crystal; case; theory; remark; result
antipolar o-HfO2 (Pbca) doped with 3.12 cat.% Nb and with N on 1.56% of the anion sites; no applied stress, one SQS realization with cell contents Hf31NbO63N; r²SCAN+rVV10; -; "effective coordination number of N 2.0; mean bond length of N 1.939 Å"
Cl* + SiH4* → HCl* + SiH3* on Si-terminated NiSi2(111); -; r²SCAN+rVV10//rev-vdW-DF2; not checked against measurements; reaction energy (each species adsorbed separately) 0.66 eV
Σ17 (530)[001] symmetric tilt grain boundary in CsCl-type RhAl; -; r2SCAN meta-GGA; not checked against measurements; work of separation 2.92 J/m²
amorphous phase of In-Ga-Zn-O with 5:1:6 cation stoichiometry; "O atom (neighbours Zn at 2.07 Å (which has 5 O), In at 2.12 Å (5 O), Zn at 2.13 Å (4 O), In at 2.19 Å (5 O); 2.44 Å from the defect) at an O vacancy holding one H (charge +1; as H on metal; the missing O was bonded to 1 In and 3 Zn; nearest metals Zn at 1.8 Å, In at 2.1 Å, Zn at 2.4 Å, Zn at 2.4 Å and In at 3.6 Å)"; r2SCAN meta-GGA; "not checked against measurements; a learned potential made the glass; without the cell's charged background, about 0.2 eV higher per unit of positive charge; with the core hole its sign may differ"; "initial-state O 1s binding-energy shift (relative to its element's mean in the defect-free film) 0.19 eV; initial-state O 1s binding-energy shift (relative to the same atom without the defect) 0.55 eV"
AlMe2Cl adsorbed on bare anatase TiO2(101); coverage 0.86 per nm², intact; RPA+rSE@PBEsol//r²SCAN+rVV10; "not checked against measurements; counts from the monomer, though the vapour can be largely dimers"; adsorption energy (negative if bound) -2.36 eV
Si28B24N54C8H10 model of amorphous SiBCN with 8 at.% hydrogen; reaction Si-N + NH3 → Si-NH2 + H-N of one molecule with one Si-N bond, site-averaged over 3 representative bonds; r²SCAN on r²SCAN+rVV10 geometries; "the same calculation in r2SCAN+rVV10 missed its lab check on reaction energies; the glass is a bond-switching model; this glass's gap and easiest reactions may be those of defects; many such bonds gave no path; at some sites the attacked bond doesn't fully break; at some sites the search may have missed a lower form"; reaction energy (from the free gas and the empty glass, negative if favourable) 2.98 eV
clean platinum (111) surface; "MoO2Cl2 adsorbed on a full inhibitor layer of ethanol (bound by EtOH → C2H5O* + ½ H2; 4.2 per nm²), less one molecule per cell,, lateral cell area 1.67 nm², under 10 Pa of gas"; transition-state theory on optB88-vdW//r²SCAN+rVV10; "not checked against measurements; with estimated vibrations"; log10 of the equilibrium fractional coverage by the intact molecule, ignoring reactions (400 °C) -6.4
WO2Cl + CH3Cl abstraction channel of the gas-phase WO2Cl2 + CH3 reaction; -; CCSD(T)//ωB97X-D3(BJ); "the same calculation in ωB97M-V missed its lab check on transition metals' reaction enthalpies; strong spin-orbit coupling is left out"; reaction enthalpy at 298 K 97.1 kJ/mol
amorphous InGaZnO4; "O atom (neighbours Ga at 1.89 Å (which has 4 O), Zn at 1.95 Å (4 O), In at 2.30 Å (6 O), In at 2.50 Å (5 O); 3.98 Å from the defect) at an O vacancy (charge +2; the missing O was bonded to 3 In and 1 Zn; nearest metals In at 2.1 Å, Zn at 2.2 Å, In at 2.4 Å, In at 2.9 Å and Ga at 3.0 Å)"; r²SCAN with half a core hole; "such values missed their lab check; a learned potential made the glass"; "shift of the onset of the O K-edge absorption (relative to the same atom without the defect) -0.74 eV; shift of the centroid of the O K-edge absorption (relative to the same atom without the defect) -0.52 eV"
a shorted capacitor of wurtzite Al0.67Sc0.33N (0001) between Al(111) electrodes; 8 cation planes thick, ordered alloy with zigzag chains of the rarer cation, fcc Al strained to fit the film, abrupt single-domain model, with 1/3 N removed and 1/3 O added for each outermost cation at its top interface, polarized away from the top interface; PBEsol on r²SCAN+rVV10 geometries; "not checked against measurements; an electrode reconstructed in the reference capacitor; includes any change in the interface's reconstruction"; energy change from the stoichiometric interface (relative to N2 and O2 at 0 K, uncorrected) -2.92 eV per N replaced
Pca2_1 Hf0.5Zr0.5O2 (101) slab in vacuum (8 cation layers); polar c axis, layer-by-layer Hf/Zr ordering, 1 adsorbed H2O per face per 37 Å² surface unit cell; r²SCAN+rVV10; "not checked against measurements; includes the effect of the field from its faces' net charge; it may have no barrier to the lower form; only metastable"; "excess energy per surface area (mean of both faces, relative to the crystal and free H2O at 0 K) 1.144 J/m²; energy relative to the bulk monoclinic (P21/c) phase and free H2O at 0 K 367.2 meV per cation; energy above the lowest structure found for this film 11 meV per cation"
gas-phase dissociation MoCl4(NMe2)⁺ → MoCl4 + NMe2⁺; -; ωB97M-V//ωB97X-D3(BJ); "not checked against measurements; a ground state's spin is unsure; the ion is taken intact, though it has a lower isomer"; dissociation energy at 0 K 1.93 eV
the gas-phase dissociative ionization e⁻ + InMe2(NSi2H6) → InMe(NSi2H6) + CH3⁺ + 2 e⁻; -; CCSD(T)//ωB97X-D3(BJ); not checked against measurements; thermochemical threshold energy at 0 K 12.51 eV
amorphous SiO2 on amorphous InGaZnO4; "O atom (bonded to 2 Ga at 1.82 to 1.92 Å and 1 In at 2.18 Å; 5.1 Å into the amorphous InGaZnO4 from the interface) in a stack"; PBEsol ΔSCF on HSE06 geometries; "atoms' shifts narrowly missed their lab check; one small model of the interface"; "core-level O 1s binding-energy shift (relative to the mean line inside the amorphous InGaZnO4) -0.16 eV; initial-state part of the O 1s shift (relative to the mean line inside the amorphous InGaZnO4) -0.42 eV; final-state (screening) part of the O 1s shift (relative to the mean line inside the amorphous InGaZnO4) 0.26 eV"
gas-phase reaction AlMe2Et → AlMe2 + Et; -; a collision-limit estimate on r²SCAN-D4//PBE0-D3(BJ); not checked against measurements; "log10 of an upper bound on the high-pressure rate constant in s⁻¹ (200 °C) -13.6; log10 of an upper bound on the high-pressure rate constant in s⁻¹ (300 °C) -8.0; log10 of an upper bound on the high-pressure rate constant in s⁻¹ (400 °C) -4.1"
gaseous Mo(NtBu)Me⁻; triplet, anion of: (tert-butylimido)(methyl)molybdenum; r²SCAN-D4//ωB97X-D3(BJ); -; electronic energy of the quintet relative to the triplet 0.07 eV
Pca2_1 HfO2 (110) slab in vacuum (8 cation layers); polar c axis, -3% in-plane biaxial strain, unpassivated; r²SCAN+rVV10; "not checked against measurements; it may have no barrier to the lower form; only metastable"; "spacing between cation layers 1 and 2 (counted from the surface, mean of both faces) 1.390 Å; spacing between cation layers 2 and 3 (counted from the surface, mean of both faces) 2.193 Å; spacing between cation layers 3 and 4 (counted from the surface, mean of both faces) 1.567 Å; spacing between cation layers 4 and 5 (counted from the surface, mean of both faces) 2.103 Å"
a-In-Ga-O (cation ratio In:Ga = 1:1); "In atom (neighbours O at 2.05, 2.05, 2.08 and 2.25 Å; nearest metal Ga at 3.03 Å; 1.97 Å from the defect) with the most spin in its sphere at an O vacancy (charge +1; the missing O was bonded to 3 In; nearest metals In at 2.0 Å, In at 2.0 Å, In at 2.4 Å, Ga at 3.2 Å and In at 3.5 Å)"; r2SCAN meta-GGA; "not checked against measurements; a learned potential made the glass; this method's Ga and In couplings were 30 to 70% too small in two measured radicals; the isotropic part lacks core polarization; this form is never the stable one in HSE06"; "isotropic ¹¹⁵In hyperfine coupling 1972 MHz; principal ¹¹⁵In hyperfine value (smallest in size) 1913 MHz; principal ¹¹⁵In hyperfine value (middle in size) 1919 MHz; principal ¹¹⁵In hyperfine value (largest in size) 2083 MHz"
dried amorphous SiO2 surface with strained, exposed Si and a free OH density of 1.4 nm⁻²; O atom (bonded to C, and to Si of the surface) of intact adsorbed butanal, coverage 0.69 × 10¹⁴ cm⁻²; r²SCAN ΔSCF on r²SCAN+rVV10 geometries; "not checked against measurements; one small patch, and a learned potential made the glass; the surface is metastable, as it has a lower form; at best metastable, as a reacted form is lower"; initial-state part of the O 1s shift (relative to O bonded to C in gaseous butanal) 3.55 eV
gas-phase dissociative ionization e⁻ + n-Si4H10 → SiH3SiH2SiH2SiH2 + H⁺ + 2 e⁻; parent molecule: tetrasilane; B2GP-PLYP-D3(BJ)//ωB97X-D3(BJ); not checked against measurements; thermochemical threshold energy at 0 K 17.24 eV
amorphous In2O3; "In atom (bonded to 5 O; 3.33 Å from the defect) at an O vacancy holding two H (charge 0; as two H on metals; the missing O was bonded to 4 In; nearest metals In at 2.1 Å, In at 2.4 Å, In at 2.7 Å, In at 2.8 Å and In at 3.5 Å)"; HSE06 on r²SCAN geometries; "such values missed their lab check, which had only other elements; a learned potential made the glass; includes a lasting rearrangement of the glass"; quadrupole coupling C_Q of ¹¹⁵In -294 MHz
SiHI3(ads) → SiI3(ads) + H(ads) on Ni-terminated δ-Ni2Si(100) (axes b < a < c); -; optB88-vdW//rev-vdW-DF2; not checked against measurements; reaction energy (each species adsorbed separately) -0.60 eV
perovskite SrTiO3 with 4 Ca for Sr in 8 formula units; one quasi-random cell, (001) film clamped to the lattice of SrMoO3, space group Pm, pseudocubic axes a ≤ b, single domain at 0 K and fixed strain; DFT (PBEsol); "the same calculation in r2SCAN+rVV10 missed its lab check; the perovskite cell's tilts and polarity may come from its cation order; for one orientation of the dopants; the cell is polar, so this may be a frozen ferroelectric's response; omits the quantum motion that keeps real SrTiO3 non-polar"; "permittivity between fields of ±1 MV/cm (normal to the film) 58.3; polarization induced by 1 MV/cm (normal to the film) 5.07 μC/cm²; energy density stored at 1 MV/cm (normal to the film) 2.53 J/cm³"
gaseous Te(SH)2⁻; doublet, anion of: bis(sulfanyl)tellurium; ωB97X-D3(BJ); -; "Hirshfeld charge on the Te atom -0.22 e; Hirshfeld charge on each sulfanyl ligand -0.39 e; Hirshfeld spin population on the Te atom 0.62; Hirshfeld spin population on each sulfanyl ligand 0.19"